Calculated properties

With rev-vdW-DF2, we obtain for the reaction Co(CO)2(NO)* → Co(CO)2* + NO* on Co(0001) a Co-O distance in the transition state (breaking bond) of 2.42 Å, a magnitude of the transition state's imaginary frequency (rigid slab) of 126 cm-1, a net Bader charge on the adsorbate in the transition state of -1.37 e and a zero-point correction to the forward barrier of -0.01 eV.